Relaxed structures from a DFT study of these cases:
- a Si dangling bond (backed by two Si and one O) with added O near the interface of HfO2/SiO2 on Si(001)
- a Si dangling bond (backed by two Si and one O) near the interface of HfO2/SiO2 on Si(001)

They can include metastable forms and reference structures, such as a clean host or a free molecule. Learned potentials proposed many of the starting structures, and made any amorphous part.

A periodic cell (H3Hf33O131Si122, charge +1), relaxed in r2SCAN:
289
Lattice="10.8885 0 0 0 10.8885 0 1.0762 -0.3654 37.9438" pbc="T T T"
O 2.836 2.751 0.178
O 8.318 8.114 0.228
Si 9.457 9.273 0.228
Si 4.148 9.437 0.216
Si 4.03 3.861 0.252
Si 2.009 7.051 0.34
Si 1.591 1.729 0.377
Si 7.521 1.802 0.527
Si 7.186 6.981 0.452
Si 9.189 3.592 0.579
Si 0.241 8.149 1.528
Si 2.831 0.037 1.599
Si 5.672 2.771 1.626
Si 8.474 0.021 1.7
Si 3.028 5.466 1.709
Si 5.609 8.206 1.721
Si 8.306 5.387 1.798
Si 0.094 2.764 1.857
Si 4.267 1.37 2.939
Si 1.567 4.154 3.044
Si 9.78 6.804 2.972
Si 1.526 9.534 2.972
Si 7.02 9.569 3.009
Si 6.914 4.098 3.134
Si 4.339 6.813 3.103
Si 9.772 1.291 3.179
Si 5.626 0.03 4.374
Si 2.927 2.734 4.372
Si 8.339 2.708 4.44
Si 0.204 5.484 4.429
Si 2.901 8.191 4.384
Si 8.397 8.166 4.364
Si 5.638 5.463 4.526
Si 0.25 10.837 4.489
Si 4.281 9.545 5.748
Si 1.601 1.37 5.776
Si 6.976 1.359 5.775
Si 4.248 4.079 5.792
Si 9.727 4.09 5.763
Si 1.56 6.837 5.769
Si 7.05 6.833 5.789
Si 9.73 9.497 5.785
Si 8.357 -0.005 7.118
Si 0.208 2.727 7.135
Si 5.633 2.727 7.142
Si 2.903 5.467 7.137
Si 5.656 8.189 7.136
Si 2.947 0.016 7.161
Si 8.386 5.447 7.165
Si 11.087 8.153 7.163
Si 4.308 1.378 8.523
Si 9.711 1.36 8.475
Si 1.556 4.112 8.492
Si 6.995 4.08 8.497
Si 4.29 6.807 8.488
Si 9.736 6.806 8.535
Si 1.564 9.525 8.494
Si 7.021 9.542 8.503
Si 11.052 -0.024 9.836
Si 2.949 2.781 9.847
Si 5.687 0.022 9.876
Si 8.342 2.704 9.864
Si 5.643 5.445 9.87
Si 11.09 5.44 9.893
Si 2.945 8.177 9.863
Si 8.36 8.173 9.888
Si 1.557 1.375 11.079
Si 9.678 4.082 11.203
Si 1.579 6.818 11.221
Si 6.984 6.812 11.232
Si 4.349 9.531 11.201
Si 7.019 1.355 11.294
Si 4.312 4.102 11.279
Si 9.7 9.534 11.272
Si 2.962 0.081 12.418
Si 11.056 2.651 12.448
Si 2.958 5.513 12.616
Si 8.332 5.456 12.597
Si 5.675 8.18 12.646
Si 11.103 8.169 12.592
Si 8.323 -0.043 12.709
Si 5.672 2.727 12.674
Si 1.522 4.041 13.719
Si 1.663 9.601 13.756
Si 4.274 1.309 13.945
Si 9.78 1.319 13.936
Si 9.729 6.811 13.945
Si 7.005 4.115 14.047
Si 4.244 6.92 14.056
Si 6.996 9.48 14.169
Si 2.616 2.52 15.085
Si 10.937 5.181 15.095
Si 0.551 0.177 15.185
Si 8.723 2.957 15.213
Si 3.27 8.772 15.244
Si 5.837 5.764 15.334
Si 5.091 10.402 15.262
Si 8.239 7.843 15.482
O 1.558 1.389 15.61
O 9.842 4.077 15.677
O 7.055 6.761 15.762
H 0.847 5.809 16.169
O 3.044 3.343 16.411
O 8.178 2.171 16.529
O 11.193 10.237 16.574
H 5.373 -0.051 16.659
O 5.085 5.426 16.731
O 2.479 8.646 16.698
O 8.909 8.1 16.956
Si 1.277 9.357 17.562
O 6.471 3.569 17.844
Si 7.845 2.725 18.024
Si 2.58 3.385 17.97
O 10.021 5.911 17.973
O 1.056 3.981 18.074
Si 5.306 4.654 18.134
Si 9.778 7.498 18.209
O 11.219 8.237 18.233
O 9.214 3.477 18.497
O 2.672 1.893 18.553
O 3.821 4.21 18.641
Si 10.491 4.501 18.657
O 1.962 10.264 18.702
O 7.404 1.529 18.985
O 5.95 5.574 19.292
Si 2.069 0.77 19.537
O 8.991 7.738 19.627
O 0.569 1.294 19.89
O 6.661 10.081 19.98
O 10.719 4.766 20.218
Si 7.524 0.554 20.261
O 9.127 0.282 20.403
Si 6.39 5.2 20.814
O 2.941 0.594 20.874
Si 10.382 1.049 21.049
O 7.833 4.538 21.069
Si 9.195 8.004 21.224
Hf 5.995 8.817 21.325
O 5.285 4.167 21.434
O 6.39 6.677 21.502
O 10.375 8.964 21.555
O 7.087 1.211 21.659
O 3.253 5.767 21.655
Hf 9.715 4.477 21.837
O 10.025 2.434 21.889
O 4.142 8.241 21.858
O 9.32 6.595 22.075
O 1.546 7.705 22.141
O 7.862 8.591 22.054
O 2.855 3.151 22.164
Si 3.889 4.377 22.192
O 11.022 0.289 22.33
Si 3.012 7.196 22.359
O 5.379 10.298 22.579
Hf 3.156 1.046 22.795
O 11.294 4.826 23.139
Hf 0.689 9.242 23.113
Hf 7.583 6.658 23.335
O 2.577 9.966 23.28
Hf 6.578 0.859 23.547
O 4.907 1.977 23.587
O 1.586 1.821 23.723
O 3.838 4.616 23.846
O 6.471 5.027 23.81
O 8.86 4.877 23.941
Hf 10.432 1.548 23.957
O 8.407 1.997 24.003
O 3.346 7.224 24.035
O 5.877 7.636 24.024
Hf 4.43 9.21 24.127
Hf 1.845 3.837 24.169
O 11.461 7.838 24.649
Hf 10.43 6.043 24.731
O 10.634 10.61 24.726
O 8.733 7.467 24.785
O 6.216 10.157 24.894
O 3.714 0.348 25.046
Hf 7.501 3.621 25.005
Hf 5.039 5.94 24.975
O 10.999 3.085 25.251
O 6.582 1.683 25.549
O 1.381 5.491 25.46
Hf 4.543 2.214 25.723
O 2.715 3.02 25.892
O 5.586 4.026 25.92
Hf 2.153 7.328 26
O 3.714 8.783 26.025
O 6.699 6.284 26.312
O 3.759 6.037 26.498
O 8.6 9.779 26.518
O 9.79 6.004 26.603
Hf 6.815 -0.24 26.76
O 1.453 0.785 26.841
Hf 8.297 7.597 26.781
Hf 10.519 10.43 26.781
O 7.994 3.769 26.897
O 1.277 9.129 26.858
Hf 3.017 10.485 26.897
O 9.922 1.463 27.022
Hf 0.937 2.725 27.15
O 4.688 0.896 27.346
O 6.498 8.818 27.556
Hf 6.506 4.925 27.882
O 9.972 7.953 28.015
O 1.938 6.91 28.059
O 7.265 1.139 28.189
O 10.388 3.922 28.195
O 2.24 3.801 28.311
Hf 8.873 2.505 28.365
O 4.903 3.67 28.44
Hf 3.375 5.483 28.48
O 8.022 6.178 28.538
Hf 9.955 5.864 28.742
O 5.221 6.394 28.839
O 2.773 9.722 28.854
O 10.62 10.342 28.864
Hf 0.835 8.522 28.964
Hf 5.594 1.885 29.195
O 0.927 1.877 29.337
O 7.296 3.479 29.394
Hf 5.764 8.332 29.386
O 5.403 10.486 29.648
O 3.727 1.512 29.895
O 11.068 6.95 30.109
Hf 2.357 2.979 30.189
O 9.28 1.894 30.262
O 2.904 5.129 30.37
O 7.381 8.196 30.363
Hf 3.6 10.364 30.51
Hf 10.899 0.501 30.571
O 9.536 4.68 30.73
O 4.407 8.479 30.894
O 0.934 9.374 30.872
O 5.851 2.507 31.229
Hf 7.928 3.252 31.378
O 1.941 0.871 31.599
O 1.058 3.704 31.641
Si 10.58 4.52 31.943
Si 7.711 8.411 31.929
O 3.503 3.396 32.058
O 7.068 4.933 32.067
Hf 11.167 7.879 32.117
O 9.175 7.858 32.201
O 9.882 0.094 32.26
O 2.4 7.229 32.259
O 7.458 9.962 32.285
Hf 2.519 5.203 32.441
Si 4.828 2.608 32.498
O 7.812 1.716 32.614
O 11.237 5.829 32.612
O 3.205 9.848 32.695
O 6.504 7.596 32.753
Si 8.407 0.251 32.899
O 4.253 1.133 32.889
O 4.719 5.956 32.942
Si 2.743 0.485 32.983
O 9.764 3.605 33.049
Hf 4.062 7.973 32.963
Si 6.369 5.946 33.078
O 5.43 3.327 33.836
O 11.204 8.714 33.925
O 1.917 0.787 34.306
O 2.421 5.193 34.415
O 8.27 0.062 34.521
O 7.177 5.831 34.498
Si 9.972 3.438 34.702
O 3.399 7.618 34.817
O 11.499 2.892 35.073
O 8.781 2.51 35.228
O 9.255 7.462 35.247
O 3.485 2.539 35.345
O 9.632 4.909 35.279
Si 10.752 8.13 35.342
Si 1.949 1.968 35.418
Si 5.115 2.796 35.353
Si 8.479 6.055 35.445
Si 2.43 6.451 35.42
Si 7.811 1.226 35.534
O 6.215 1.601 35.525
O 11.816 6.98 35.752
O 5.418 3.813 36.61
O 10.793 9.221 36.591
O 1.846 1.281 36.898
O 2.872 5.886 36.895
O 8.234 0.804 37.029
O 7.865 5.98 36.961
O 5.959 9.758 36.994
H 10.778 3.672 37.213
O 4.098 7.903 37.934

A periodic cell (H3Hf33O131Si122, charge +2, net moment 1 μB), relaxed in r2SCAN:
289
Lattice="10.8885 0 0 0 10.8885 0 1.0762 -0.3654 37.9438" pbc="T T T"
O 3.022 8.273 -0.001
O 2.84 2.747 0.195
Si 4.032 3.86 0.242
O 8.312 8.122 0.245
Si 9.455 9.277 0.218
Si 4.143 9.43 0.242
Si 2.006 7.047 0.329
Si 1.588 1.732 0.364
Si 7.188 6.979 0.439
Si 7.526 1.806 0.511
Si 9.193 3.595 0.564
Si 0.239 8.147 1.524
Si 2.819 0.047 1.623
Si 5.676 2.772 1.622
Si 8.475 0.027 1.696
Si 3.026 5.464 1.706
Si 5.618 8.194 1.74
Si 8.308 5.384 1.799
Si 0.09 2.764 1.857
Si 4.276 1.375 2.942
Si 1.567 4.154 3.041
Si 9.78 6.805 2.97
Si 1.519 9.524 2.979
Si 7.024 9.577 3.01
Si 6.914 4.097 3.134
Si 4.328 6.807 3.109
Si 9.769 1.292 3.18
Si 5.627 0.031 4.377
Si 2.927 2.735 4.372
Si 8.338 2.708 4.442
Si 0.203 5.483 4.427
Si 2.899 8.19 4.39
Si 8.396 8.167 4.363
Si 5.636 5.461 4.526
Si 0.246 10.837 4.49
Si 4.28 9.545 5.75
Si 1.6 1.369 5.776
Si 6.975 1.36 5.777
Si 4.247 4.078 5.794
Si 9.726 4.09 5.763
Si 1.558 6.836 5.772
Si 7.048 6.833 5.788
Si 9.727 9.497 5.787
Si 8.354 -0.007 7.121
Si 0.207 2.726 7.133
Si 5.63 2.726 7.144
Si 2.902 5.466 7.139
Si 5.654 8.189 7.137
Si 2.945 0.016 7.161
Si 8.384 5.448 7.162
Si 11.085 8.154 7.165
Si 4.305 1.377 8.523
Si 9.709 1.359 8.474
Si 1.554 4.11 8.491
Si 6.993 4.081 8.496
Si 4.288 6.806 8.488
Si 9.733 6.805 8.533
Si 1.563 9.525 8.494
Si 7.018 9.54 8.504
Si 11.048 -0.025 9.839
Si 2.946 2.78 9.85
Si 5.684 0.021 9.88
Si 8.339 2.703 9.865
Si 5.642 5.443 9.874
Si 11.09 5.441 9.892
Si 2.943 8.178 9.866
Si 8.358 8.17 9.89
Si 1.556 1.371 11.079
Si 9.677 4.084 11.199
Si 1.578 6.819 11.219
Si 6.981 6.812 11.233
Si 4.348 9.527 11.203
Si 7.017 1.353 11.294
Si 4.31 4.1 11.28
Si 9.696 9.532 11.271
Si 2.958 0.082 12.433
Si 11.056 2.652 12.457
Si 2.956 5.514 12.619
Si 8.334 5.453 12.607
Si 11.099 8.166 12.596
Si 8.318 -0.048 12.713
Si 5.669 2.724 12.68
Si 5.675 8.18 12.658
Si 1.52 4.046 13.719
Si 1.662 9.591 13.757
Si 9.779 1.311 13.929
Si 9.73 6.808 13.949
Si 4.274 1.306 13.953
Si 7.004 4.111 14.046
Si 4.237 6.921 14.056
Si 6.993 9.48 14.177
Si 2.613 2.526 15.098
Si 10.941 5.182 15.114
Si 0.55 0.171 15.203
Si 8.724 2.948 15.231
Si 3.268 8.773 15.265
Si 5.094 10.407 15.281
Si 5.832 5.761 15.351
Si 8.243 7.841 15.497
O 1.553 1.39 15.598
O 9.845 4.07 15.667
O 7.055 6.759 15.75
H 0.852 5.808 16.184
O 3.036 3.348 16.417
O 8.174 2.162 16.535
O 11.197 10.226 16.579
H 5.383 -0.045 16.675
O 5.076 5.431 16.739
O 2.475 8.638 16.706
O 8.91 8.098 16.962
Si 1.276 9.35 17.584
O 6.468 3.571 17.822
Si 7.836 2.723 18.035
Si 2.573 3.384 17.983
O 10.017 5.905 17.963
O 1.05 3.98 18.071
Si 5.304 4.652 18.145
Si 9.775 7.489 18.224
O 11.216 8.226 18.238
O 2.667 1.886 18.546
O 9.211 3.475 18.488
O 3.818 4.207 18.644
Si 10.485 4.499 18.666
O 1.965 10.264 18.707
O 7.384 1.531 18.988
O 5.957 5.57 19.292
Si 2.07 0.77 19.548
O 8.983 7.73 19.629
O 0.569 1.292 19.889
O 6.659 10.077 19.977
O 10.715 4.77 20.22
Si 7.52 0.55 20.264
O 9.126 0.289 20.383
Si 6.395 5.201 20.82
O 2.947 0.595 20.876
Si 10.376 1.049 21.048
O 7.836 4.533 21.06
Si 9.194 8.005 21.229
Hf 5.993 8.82 21.335
O 5.286 4.168 21.431
O 6.397 6.68 21.499
O 10.382 8.963 21.536
O 7.091 1.204 21.662
O 3.253 5.765 21.651
Hf 9.712 4.477 21.849
O 4.139 8.239 21.842
O 10.023 2.436 21.883
O 9.319 6.596 22.076
O 1.546 7.703 22.135
O 7.866 8.598 22.058
O 2.859 3.148 22.162
Si 3.89 4.376 22.192
O 11.009 0.286 22.329
Si 3.012 7.196 22.354
O 5.37 10.303 22.581
Hf 3.161 1.046 22.804
O 11.296 4.827 23.136
Hf 0.688 9.24 23.108
Hf 7.585 6.664 23.341
O 2.574 9.964 23.276
Hf 6.579 0.859 23.554
O 4.911 1.981 23.59
O 1.584 1.819 23.717
O 3.838 4.617 23.845
O 6.472 5.031 23.805
O 8.862 4.878 23.937
Hf 10.43 1.546 23.959
O 8.407 1.999 24.001
O 3.348 7.227 24.029
O 5.876 7.642 24.016
Hf 4.426 9.212 24.13
Hf 1.845 3.836 24.167
O 11.463 7.837 24.644
Hf 10.432 6.043 24.732
O 10.634 10.607 24.724
O 8.737 7.469 24.785
O 6.215 10.157 24.895
O 3.712 0.35 25.04
Hf 7.5 3.622 25.003
Hf 5.039 5.942 24.971
O 10.999 3.087 25.247
O 1.383 5.49 25.458
O 6.584 1.683 25.552
Hf 4.545 2.218 25.726
O 2.715 3.019 25.889
O 5.586 4.028 25.914
Hf 2.153 7.329 25.997
O 3.713 8.784 26.025
O 6.7 6.284 26.306
O 3.76 6.039 26.495
O 8.599 9.78 26.517
O 9.791 6.002 26.602
Hf 6.814 -0.242 26.762
O 1.451 0.787 26.838
Hf 8.297 7.599 26.781
Hf 10.517 10.43 26.778
O 7.994 3.768 26.894
O 1.276 9.129 26.855
Hf 3.014 10.486 26.894
O 9.921 1.464 27.017
Hf 0.935 2.726 27.146
O 4.686 0.894 27.344
O 6.501 8.813 27.553
Hf 6.506 4.926 27.877
O 9.971 7.952 28.014
O 1.935 6.908 28.057
O 7.265 1.136 28.19
O 10.387 3.921 28.195
O 2.24 3.8 28.309
Hf 8.872 2.504 28.36
O 4.902 3.665 28.431
Hf 3.373 5.483 28.474
O 8.021 6.178 28.536
Hf 9.953 5.863 28.738
O 5.22 6.391 28.837
O 2.77 9.72 28.848
O 10.619 10.342 28.862
Hf 0.835 8.522 28.959
Hf 5.594 1.885 29.19
O 0.927 1.875 29.336
O 7.293 3.478 29.39
Hf 5.768 8.328 29.382
O 5.401 10.478 29.641
O 3.729 1.509 29.896
O 11.066 6.952 30.11
Hf 2.358 2.977 30.185
O 9.278 1.894 30.261
O 2.906 5.129 30.368
O 7.384 8.196 30.362
Hf 3.599 10.361 30.502
Hf 10.898 0.501 30.566
O 9.534 4.679 30.73
O 4.407 8.474 30.891
O 0.937 9.374 30.869
O 5.853 2.504 31.228
Hf 7.928 3.25 31.371
O 1.942 0.872 31.599
O 1.059 3.705 31.637
Si 10.581 4.52 31.938
Si 7.711 8.414 31.927
O 3.504 3.395 32.057
O 7.071 4.932 32.067
Hf 11.165 7.878 32.105
O 9.174 7.861 32.209
O 9.883 0.092 32.258
O 2.398 7.229 32.258
O 7.455 9.964 32.285
Hf 2.519 5.203 32.431
Si 4.829 2.607 32.492
O 7.816 1.72 32.622
O 11.237 5.829 32.611
O 3.211 9.849 32.693
O 6.503 7.597 32.751
Si 8.408 0.252 32.893
O 4.254 1.137 32.901
O 4.719 5.954 32.94
Hf 4.064 7.973 32.949
Si 2.746 0.485 32.978
O 9.77 3.605 33.05
Si 6.369 5.947 33.071
O 5.432 3.329 33.833
O 11.213 8.712 33.922
O 1.921 0.786 34.305
O 2.419 5.193 34.412
O 8.274 0.062 34.52
O 7.18 5.833 34.495
Si 9.977 3.441 34.696
O 3.407 7.622 34.818
O 11.502 2.895 35.08
O 8.789 2.515 35.237
Si 5.117 2.796 35.344
O 9.638 4.91 35.283
O 9.26 7.463 35.256
Si 10.76 8.128 35.334
Si 1.952 1.97 35.408
O 3.488 2.539 35.358
Si 8.484 6.055 35.432
Si 2.436 6.455 35.407
Si 7.817 1.232 35.522
O 6.22 1.605 35.53
O 11.825 6.988 35.766
O 5.418 3.812 36.608
O 10.792 9.223 36.589
O 1.844 1.281 36.895
O 2.881 5.886 36.888
O 8.234 0.802 37.023
O 7.866 5.981 36.955
O 5.971 9.802 37.063
H 10.796 3.69 37.21

A periodic cell (H3Hf33O131Si122, charge +1, net moment 2 μB), relaxed in r2SCAN:
289
Lattice="10.8885 0 0 0 10.8885 0 1.0762 -0.3654 37.9438" pbc="T T T"
O 2.84 2.745 0.166
O 8.314 8.116 0.215
Si 9.453 9.274 0.231
Si 4.031 3.858 0.255
Si 2.003 7.049 0.346
Si 4.135 9.426 0.253
Si 1.589 1.732 0.378
Si 7.525 1.808 0.529
Si 7.188 6.978 0.453
Si 9.188 3.592 0.58
Si 0.235 8.146 1.528
Si 2.815 0.047 1.609
Si 5.674 2.772 1.625
Si 8.475 0.024 1.698
Si 3.025 5.463 1.707
Si 5.615 8.196 1.726
Si 8.301 5.387 1.792
Si 0.094 2.762 1.85
Si 4.271 1.373 2.946
Si 1.564 4.154 3.05
Si 9.777 6.801 2.978
Si 1.521 9.523 2.981
Si 7.022 9.573 3.016
Si 6.915 4.096 3.138
Si 4.332 6.806 3.11
Si 9.773 1.29 3.181
Si 5.624 0.026 4.371
Si 2.928 2.733 4.366
Si 8.34 2.705 4.434
Si 0.205 5.485 4.426
Si 2.902 8.188 4.382
Si 8.393 8.167 4.357
Si 5.636 5.462 4.522
Si 0.249 10.833 4.486
Si 4.279 9.542 5.749
Si 1.601 1.368 5.775
Si 6.973 1.358 5.771
Si 4.246 4.078 5.792
Si 9.726 4.089 5.763
Si 1.56 6.839 5.771
Si 7.048 6.834 5.789
Si 9.726 9.495 5.785
Si 8.352 -0.007 7.113
Si 0.208 2.724 7.126
Si 5.63 2.725 7.136
Si 2.903 5.467 7.132
Si 5.654 8.188 7.132
Si 2.946 0.014 7.155
Si 8.384 5.447 7.156
Si 11.085 8.155 7.159
Si 4.306 1.375 8.519
Si 9.709 1.357 8.469
Si 1.555 4.11 8.487
Si 6.992 4.08 8.492
Si 4.288 6.806 8.486
Si 9.735 6.804 8.53
Si 1.564 9.525 8.492
Si 7.018 9.541 8.5
Si 11.048 -0.026 9.832
Si 2.947 2.78 9.841
Si 5.685 0.02 9.874
Si 8.34 2.702 9.856
Si 5.642 5.442 9.866
Si 11.091 5.44 9.886
Si 2.944 8.178 9.86
Si 8.359 8.171 9.883
Si 1.556 1.372 11.074
Si 9.677 4.082 11.194
Si 1.578 6.817 11.216
Si 6.981 6.811 11.227
Si 4.348 9.529 11.2
Si 7.019 1.353 11.289
Si 4.311 4.099 11.275
Si 9.698 9.531 11.268
Si 2.958 0.082 12.421
Si 11.055 2.651 12.446
Si 2.957 5.512 12.613
Si 8.333 5.453 12.594
Si 5.674 8.178 12.648
Si 11.102 8.167 12.589
Si 8.32 -0.046 12.706
Si 5.67 2.724 12.671
Si 1.522 4.041 13.714
Si 1.663 9.596 13.754
Si 4.274 1.306 13.945
Si 9.78 1.314 13.928
Si 9.729 6.809 13.942
Si 7.005 4.112 14.041
Si 4.242 6.918 14.053
Si 6.995 9.479 14.169
Si 2.615 2.521 15.086
Si 10.938 5.179 15.096
Si 0.552 0.175 15.188
Si 8.724 2.953 15.214
Si 3.269 8.77 15.249
Si 5.837 5.762 15.336
Si 5.091 10.401 15.266
Si 8.241 7.841 15.484
O 1.558 1.389 15.606
O 9.843 4.073 15.672
O 7.055 6.76 15.759
H 0.845 5.807 16.171
O 3.041 3.342 16.413
O 8.177 2.17 16.53
O 11.195 10.235 16.575
H 5.374 -0.053 16.663
O 5.087 5.424 16.733
O 2.479 8.643 16.702
O 8.909 8.098 16.958
Si 1.277 9.355 17.567
O 6.471 3.567 17.845
Si 7.845 2.723 18.026
Si 2.579 3.384 17.973
O 10.02 5.91 17.974
O 1.055 3.981 18.075
Si 5.306 4.652 18.137
Si 9.777 7.497 18.213
O 11.217 8.236 18.235
O 9.215 3.476 18.496
O 2.671 1.891 18.554
O 3.82 4.208 18.642
Si 10.49 4.5 18.66
O 1.962 10.264 18.705
O 7.404 1.526 18.985
O 5.952 5.572 19.293
Si 2.068 0.769 19.541
O 8.989 7.738 19.628
O 0.567 1.292 19.891
O 6.66 10.08 19.983
O 10.718 4.765 20.22
Si 7.523 0.554 20.264
O 9.126 0.282 20.406
Si 6.392 5.2 20.816
O 2.94 0.595 20.877
Si 10.381 1.048 21.053
O 7.834 4.536 21.068
Si 9.195 8.004 21.227
Hf 5.994 8.818 21.33
O 5.285 4.168 21.435
O 6.392 6.677 21.503
O 10.376 8.964 21.555
O 7.084 1.212 21.659
O 3.253 5.767 21.656
Hf 9.715 4.477 21.842
O 10.026 2.434 21.89
O 4.141 8.241 21.853
O 9.32 6.595 22.076
O 1.546 7.704 22.142
O 7.863 8.592 22.057
O 2.856 3.15 22.166
Si 3.889 4.377 22.193
O 11.021 0.288 22.333
Si 3.012 7.197 22.36
O 5.376 10.3 22.581
Hf 3.157 1.046 22.799
O 11.295 4.827 23.14
Hf 0.689 9.242 23.114
Hf 7.585 6.659 23.338
O 2.577 9.965 23.281
Hf 6.578 0.86 23.55
O 4.908 1.978 23.59
O 1.587 1.82 23.724
O 3.838 4.617 23.848
O 6.472 5.029 23.809
O 8.861 4.878 23.941
Hf 10.432 1.547 23.961
O 8.408 1.997 24.004
O 3.348 7.225 24.035
O 5.877 7.639 24.022
Hf 4.43 9.211 24.131
Hf 1.845 3.837 24.171
Hf 10.431 6.043 24.734
O 11.462 7.838 24.65
O 10.635 10.609 24.729
O 8.735 7.468 24.786
O 6.217 10.157 24.895
O 3.714 0.349 25.046
Hf 7.5 3.621 25.006
Hf 5.04 5.941 24.976
O 11 3.086 25.252
O 1.382 5.491 25.461
O 6.583 1.683 25.55
Hf 4.544 2.215 25.726
O 2.716 3.019 25.893
O 5.587 4.027 25.919
Hf 2.155 7.328 26.003
O 3.715 8.784 26.028
O 6.7 6.284 26.311
O 3.76 6.038 26.499
O 8.6 9.78 26.52
O 9.792 6.004 26.605
Hf 6.815 -0.24 26.763
O 1.453 0.786 26.841
Hf 8.297 7.598 26.784
Hf 10.519 10.43 26.784
O 7.996 3.769 26.897
O 1.278 9.129 26.86
Hf 3.016 10.485 26.9
O 9.922 1.464 27.022
Hf 0.938 2.725 27.153
O 4.689 0.894 27.347
O 6.498 8.818 27.556
Hf 6.508 4.926 27.883
O 9.972 7.954 28.016
O 1.94 6.911 28.061
O 7.266 1.139 28.191
O 10.389 3.923 28.196
O 2.242 3.802 28.312
Hf 8.874 2.505 28.367
O 4.905 3.669 28.437
Hf 3.376 5.483 28.482
O 8.023 6.18 28.539
Hf 9.955 5.864 28.745
O 5.223 6.394 28.84
O 2.773 9.725 28.856
O 10.62 10.343 28.866
Hf 0.835 8.523 28.967
Hf 5.597 1.887 29.198
O 0.928 1.877 29.336
O 7.297 3.48 29.394
Hf 5.766 8.332 29.388
O 5.406 10.486 29.649
O 3.729 1.513 29.894
O 11.07 6.95 30.109
Hf 2.358 2.979 30.191
O 9.282 1.896 30.262
O 2.907 5.127 30.372
O 7.382 8.198 30.363
Hf 3.603 10.366 30.512
Hf 10.9 0.502 30.573
O 9.537 4.682 30.729
O 4.407 8.479 30.892
O 0.932 9.374 30.874
O 5.851 2.51 31.229
Hf 7.929 3.254 31.381
O 1.942 0.872 31.598
O 1.058 3.705 31.64
Si 10.58 4.521 31.942
Si 7.712 8.412 31.931
O 3.503 3.394 32.06
O 7.068 4.935 32.066
Hf 11.167 7.88 32.121
O 9.175 7.857 32.202
O 9.882 0.096 32.261
O 2.4 7.229 32.259
O 7.459 9.963 32.287
Hf 2.52 5.203 32.443
Si 4.829 2.608 32.5
O 7.811 1.716 32.613
O 11.238 5.829 32.613
O 3.206 9.849 32.693
O 6.503 7.597 32.752
Si 8.407 0.252 32.901
O 4.255 1.131 32.885
O 4.719 5.956 32.941
Si 2.744 0.486 32.983
O 9.763 3.606 33.047
Hf 4.061 7.972 32.963
Si 6.37 5.946 33.079
O 5.432 3.327 33.837
O 11.204 8.718 33.926
O 1.918 0.787 34.305
O 2.423 5.196 34.415
O 8.27 0.064 34.523
O 7.179 5.833 34.497
Si 9.974 3.441 34.701
O 3.401 7.619 34.817
O 11.501 2.893 35.067
O 8.781 2.514 35.225
O 9.255 7.465 35.245
O 3.486 2.54 35.34
O 9.635 4.912 35.275
Si 10.752 8.133 35.345
Si 1.95 1.968 35.419
Si 5.115 2.797 35.356
Si 8.48 6.058 35.446
Si 2.431 6.453 35.423
Si 7.813 1.231 35.535
O 6.216 1.601 35.524
O 11.817 6.983 35.75
O 5.42 3.813 36.611
O 10.795 9.223 36.593
O 1.845 1.281 36.896
O 2.869 5.887 36.897
O 8.236 0.808 37.029
O 7.863 5.981 36.959
O 5.949 9.793 37.054
H 10.773 3.668 37.211
O 4.089 7.905 37.922
